Computed values

Within HSE06 on r2SCAN geometries, a Zn atom (bonded to 4 O; 3.12 Å from the defect) at an O vacancy holding two H (charge 0; as two H on metals; the missing O was bonded to 2 In and 2 Zn; nearest metals In at 2.1 Å, Zn at 2.2 Å, Zn at 2.3 Å, In at 2.3 Å and Zn at 3.3 Å) in amorphous In-Zn-O with In:Zn = 2:1 (remark: such values missed their lab check; a learned potential made the glass) is found to have a quadrupole coupling C_Q of ⁶⁷Zn of -22.7 MHz.

Within PBEsol on HSE06 geometries, Al on Si's site in β-Si3N4 in P63/m (charge 0, spin 1/2, about Cs symmetry, nucleus: Si with 4 N at 1.73 to 1.74 Å, 4.25 Å from the atom with the most spin, mean of 2 alike) (remark: the isotropic part lacks core polarization) is found to have an isotropic ²⁹Si hyperfine coupling a of 1.73 MHz and an axial ²⁹Si hyperfine coupling b (A∥ = a + 2b) of -0.10 MHz.

an O vacancy holding two H in amorphous Ga2O3 (mean over sites) was studied in r²SCAN (remark: a learned potential made the glass; not checked against measurements; the RPA puts such levels lower in energy), where its transition level below conduction band (+2/0) equals -0.03 eV and its transition level below conduction band (+2/0, after any downhill hop at each charge) equals 0.07 eV.

the gas-phase reaction GeCl3(NiPr2) → GeCl3 + NiPr2 was studied in a collision-limit estimate on CCSD(T)//PBE0-D3(BJ) (remark: not checked against measurements), where its log10 of an upper bound on the high-pressure rate constant in s⁻¹ (200 °C) equals -13.8, its log10 of an upper bound on the high-pressure rate constant in s⁻¹ (300 °C) equals -7.9 and its log10 of an upper bound on the high-pressure rate constant in s⁻¹ (400 °C) equals -3.7.

Within r2SCAN+rVV10, rearranged amorphous SiO₂ with free OH groups after adsorption of 0.7 HF/nm² (cell area 1.45 nm²) (remark: a rebuilt layer, which a real surface needn't reach; one patch of a glass that a learned potential made) is found to have a mean Bader charge (added F bonded to 1 Si) of -0.86 e and a mean F-Si bond length (added F bonded to 1 Si) of 1.574 Å.

oxygen interstitial in low-density a-InGaZnO₄ with a density of 5.24 g cm⁻³ (charge -1, with O bonded to Ga at 2.11 Å, In at 2.12 Å) was studied in r²SCAN (remark: a learned potential made the glass; a lower form of another sort isn't counted), where its Bader charge of that O equals -0.81 e.

CH₂C* → CHC* + H* on Mo(111) was studied in rev-vdW-DF2 (remark: this method missed its lab check), where its activation barrier from the adsorbed reactant equals 0.30 eV.

Within r²SCAN, an O atom (bonded to 1 In and 2 Ga; to 2 In and 2 Ga without the defect; 3.05 Å from the defect) at an O vacancy holding one H (charge +1; as H on metal; the missing O was bonded to 4 In; nearest metals In at 2.1 Å, In at 2.2 Å, In at 2.3 Å, Ga at 3.3 Å and In at 3.6 Å) in amorphous In-Ga oxide (In:Ga = 1:2) (remark: not checked against measurements; a learned potential made the glass; without the cell's charged background, about 0.2 eV higher per unit of positive charge; with the core hole its sign may differ) is found to have an initial-state O 1s binding-energy shift (relative to its element's mean in the defect-free film) of 0.08 eV and an initial-state O 1s binding-energy shift (relative to the same atom without the defect) of -0.26 eV.

Within BEEF-vdW on rev-vdW-DF2 geometries, an ordered monolayer of the thiol C11H24S (R-SH → RS* + H*, R = undecyl, H* on a surface anion) on bare Cu₂O(111) surface (remark: this kind of calculation missed its lab check; a non-stoichiometric surface may be more stable; at one density or more, the molecules pull a cation off the surface, and may etch it; at one density or more, includes a rearrangement of the surface) is found to have a packing density with the lowest energy per molecule (out of 3.23 and 4.84) of 3.23 molecules/nm².

gas-phase protolytic ligand exchange between TaCl₅ and HN(CH₃)₂ forming Ta(N(CH₃)₂)Cl₄ and HCl was studied in transition-state theory with Eckart tunneling on r2SCAN-D4//ωB97X-D3(BJ) (remark: the same calculation in ωB97M-V missed its lab check on rates; the pair may be trapped as a complex), where its log10 of the rate constant in cm³ molecule⁻¹ s⁻¹ (100 °C, high-pressure limit) equals -19.0, its log10 of the rate constant in cm³ molecule⁻¹ s⁻¹ (200 °C, high-pressure limit) equals -18.0, its log10 of the rate constant in cm³ molecule⁻¹ s⁻¹ (300 °C, high-pressure limit) equals -17.3 and its log10 of the rate constant in cm³ molecule⁻¹ s⁻¹ (400 °C, high-pressure limit) equals -16.8.

Within HSE06 + Boltzmann transport with a constant mean free path, monoclinic NiBi₂ in C2/m (relaxed using the r2SCAN functional, b the shortest axis and a the longest) (remark: the same calculation in r2SCAN missed its lab check; the mean Hall coefficient's sign depends on the scattering that is assumed) is found to have an ordinary weak-field Hall coefficient at 295 K (negative if electron-like) (averaged over directions) of -1.68 ×10⁻¹⁰ m³/C.

Within TASK on r2SCAN geometries, c-Si (Fd-3m) at a substitutional Te doping level of 3.9×10²⁰ cm⁻³ (atomic fraction 0.781%) (neutral dopants arranged periodically, fixed undoped r2SCAN cell, without spin-orbit interaction) (remark: not checked against measurements) is found to have a shift on doping of the lowest level into which the conduction band edge splits of -0.142 eV, a spectral weight of the lowest level into which the conduction band edge splits of 76 %, a shift on doping of the second-lowest level into which the conduction band edge splits of 0.024 eV, a spectral weight of the second-lowest level into which the conduction band edge splits of 8 %, a shift on doping of the third-lowest level into which the conduction band edge splits of 0.285 eV and a spectral weight of the third-lowest level into which the conduction band edge splits of 13 %.

the gas-phase reaction IrCl(CO)2 → Ir(CO)2 + Cl was studied in a collision-limit estimate on ωB97M-V//PBE0-D3(BJ) (remark: not checked against measurements; spin-orbit coupling is treated only roughly), where its log10 of an upper bound on the high-pressure rate constant in s⁻¹ (200 °C) equals -24.3, its log10 of an upper bound on the high-pressure rate constant in s⁻¹ (300 °C) equals -17.2 and its log10 of an upper bound on the high-pressure rate constant in s⁻¹ (400 °C) equals -12.3.

a free pair of neutral cadmium and rhenium atoms (lowest electronic state found, relative to the separated-atom limit) was studied in scalar-relativistic Hartree-Fock (remark: not checked against measurements), where its interaction energy (0.4 Å apart) equals 8024.5 eV, its interaction energy (0.45 Å apart) equals 5540.4 eV, its interaction energy (0.5 Å apart) equals 3936.3 eV, its interaction energy (0.6 Å apart) equals 2143.7 eV, its interaction energy (0.7 Å apart) equals 1231.4 eV and its interaction energy (0.8 Å apart) equals 722.0 eV.

an AB-type thermal ALD process for NiAl on NiAl(110) terminated by both Al and Ni atoms (A = Ni(Me-amd)2, B = AlH(CH₃)₂) (doses: 10 Pa for 2 s then 100 Pa for 10 s, with 5 s purges, Me-amd: N,N'-dimethylacetamidinate) was studied in a mean-field microkinetic model on r2SCAN+rVV10//rev-vdW-DF2 (worse than guessing on published processes) (remark: this model missed its lab check; growth from the precursor alone may be false; the precursor already loosens a ligand as it lands; the model has no sink for the precursor's carbon, so any that stays limits growth; saturation is unsure, as dense layers rebuild the surface; no growth of NiAl, with solid C favoured; that may be false, as this functional puts deposition too far uphill; the co-reactant alone keeps depositing its own metal; not yet steady), where its net Al growth per cycle (300 °C) equals 0.30 atoms/nm² and its net Ni growth per cycle (300 °C) equals 0.00 atoms/nm².

The reaction O-H* + RuCpEt(CO)2 → O-Ru(C5H5)(CO)2* + C2H6 (RuCpEt(CO)2 = dicarbonyl(cyclopentadienyl)(ethyl)ruthenium) on amorphous TiO₂ surface with an OH density of 4.1 nm⁻² (supercell area 1.46 nm², p_gas = 10 Pa) was studied in transition-state theory on ωB97M-V//r2SCAN+rVV10 (remark: not checked against measurements; one patch of a glass that a learned potential made), where its Arrhenius activation energy of desorption of the gaseous product (250 °C) equals 0.24 eV and its log10 of the rate constant of desorption of the gaseous product in s⁻¹ (250 °C) equals 12.0.

A free-standing 0.43 nm diameter [2-1-10] nanowire of WC in P-6m2 (4 atoms per repeat, as W2C2) was studied in RPBE on rescaled r2SCAN geometries (remark: this method missed its lab check on elements' work functions; partly reconstructed from the ideal cut), where its work function equals 4.34 eV.

An inhibitor layer of 3-hexyne (bound by hexyne + H* → C6H11*) on amorphous MoO₃ with 4.1 OH/nm² (model of the native oxide on Mo) (supercell area of 1.46 nm²) was studied in r2SCAN+rVV10 (remark: this method missed its lab check on layers' densities and losses; one patch of a glass that a learned potential made), where its saturation coverage (until sites run out or further molecules gain over 0.6 eV less than the first) equals 2.7 molecules per nm².

the second intermediate in the aqueous cleavage of the Si-N bond of Si(NH2)2F-NHSiH3 (a cluster model of silicon nitride) by water (no further explicit waters, etchant at 1 mol/L, associative path; at this point: adduct) was studied in ωB97M-V/SMD//B3LYP-D4, where its Si-N Wiberg bond order (bond to the leaving group) equals 0.37, its intrinsic atomic orbital charge on the central Si equals 1.78 e, its intrinsic atomic orbital charge on the leaving N equals -0.94 e and its Si-O Wiberg bond order (new bond) equals 1.03.

Within LDA, tetragonal (P42/nmc) ZrO2 with Y on 6.25% of the cation sites and compensating vacancies on 1.56% of the O sites (clamped to the polar phase's (001) plane at +2% biaxial strain, in its own lowest orientation, one quasi-random Zr30Y2O63 cell) (remark: the same calculation in r2SCAN+rVV10 missed its lab check; the tetragonal cell is distorted, and is tetragonal only on average) is found to have a mean static permittivity (at fixed strain) of 40.4, a static permittivity normal to the film (at fixed strain, with its fourfold axis in the film's plane) of 36.5, a lowest principal static permittivity (at fixed strain) of 19.5, a middle principal static permittivity (at fixed strain) of 31.8 and a highest principal static permittivity (at fixed strain) of 69.8.

Within PBEsol, the close-packed step with a triangular microfacet (type B) between (111) terraces of Al₃Sc (L12 structure, unreconstructed, one layer high, from the vicinal (332) surface with terraces 13.3 Å wide, second lowest-energy edge termination in PBEsol at midway chemical potentials, whose least coordinated atom is Sc with 7 neighbours, with 0.33 more Sc atoms per period than the crystal and its terraces would have) (remark: such dipoles came out smaller than the few measured ones) is found to have a step dipole moment per period (positive if it lowers the work function) of 0.529 D.

Within RPBE//r2SCAN+rVV10, the reaction Ru(dmbd)(CO)3 → C9H9O3Ru* + H* (dissociative adsorption; dmbd = 2,3-dimethylbutadiene) on Pt(111), with a quarter layer of O in fcc hollows (2×2) (1.07 nm² cell) (remark: not checked against measurements) is found to have an adsorption energy before reaction (negative if bound) of 0.91 eV.

a free-standing (001) film of 2 cation layers cut from polar orthorhombic (Pca21) ZrO2 (polar axis c, with 2 H2O taken up on each face and 1 × (H⁺ taken off on the positive face and H⁺ added on the negative face) per 27 Å² cell) was studied in r2SCAN+rVV10 (remark: not checked against measurements), where its effective coordination number in cation layer 1 (counted from the polarization's positive face) equals 6.7 and its effective coordination number in cation layer 2 (counted from the polarization's positive face) equals 6.7.

Within r2SCAN on r2SCAN+rVV10 geometries, an Al atom (bonded to 3 F, and to O of the surface) of intact adsorbed AlF3 on hydroxylated α-Al₂O₃(0001) surface with 15.3 bridging OH groups per nm² (θ = 0.73 nm⁻²) is found to have a Bader charge of Al (ground state) of 2.51 e, a Bader charge of Al (with the core hole, counting its charge) of 3.06 e and an adsorbate's gain of Bader electrons with the core hole (which overstates the charge transfer) of 0.19.